{"formula": "InSbSe", "sg": "Pnma", "case": "(010) surface, atoms: as cut", "xc": "band alignment in G0W0 (on r2SCAN's bands)", "ionization energy (G0W0) [eV]": 5.57, "electron affinity χ at the G_0W_0 level [eV]": 4.37}
{"formula": "ordered In0.5Al0.5N", "sg": "Pna2_1, no. 33", "case": "interstitial Cu atom (Cu_i)", "xc": "r2SCAN, against HSE06's band edges", "ionisation energy of the defect's deepest level with respect to the closer band edge [eV]": 0.45}
{"formula": "Sr24YIr7O48", "sg": "P-1, no. 2", "xc": "r2SCAN", "formation energy [eV per atom]": -2.34}
{"formula": "CuAl3P2Se2", "sg": "P-4m2", "xc": "HSE06", "computed band gap [eV]": 1.90}
{"formula": "In4Sb2Se9", "sg": "P21/m", "case": "(101) surface", "xc": "r2SCAN+rVV10", "depth of the conduction band minimum below the vacuum level in semilocal DFT [eV]": 3.95, "semi-local DFT ionization potential (IP) [eV]": 5.23}
{"formula": "stannite-type Cu2CdSiTe4", "xc": "r2SCAN+rVV10", "mean atomic volume [Å³ per atom]": 27.6}
{"formula": "HfTi7Nb8C16", "sg": "P-1, no. 2", "xc": "r2SCAN", "compression modulus [GPa]": 285}
{"formula": "SiS", "sg": "Cmc2_1, no. 36", "xc": "r2SCAN+rVV10", "total magnetic moment per atom [Bohr magnetons per atom]": 0.00}
{"formula": "LiMg6RhBe8Si16P32", "sg": "P1, no. 1", "xc": "r2SCAN", "theoretical density [g/cm³]": 2.48, "cohesive energy (E_coh) [eV per atom]": 4.01}
{"formula": "face-centered cubic Th", "xc": "r2SCAN", "compression modulus [GPa]": 55, "experiment": "bulk modulus = 57.8 GPa (single crystal, 200 K, from single-crystal elastic constants)"}
{"formula": "TaSe4", "sg": "P4/mcc, no. 124", "case": "face: (1 0 0)", "xc": "PBEsol", "γ_(100) for the most stable termination [J/m2]": 0.13}
{"formula": "PdN6O14", "sg": "P2_1/c, no. 14", "xc": "r2SCAN", "mean atomic volume [Å³ per atom]": 13.6}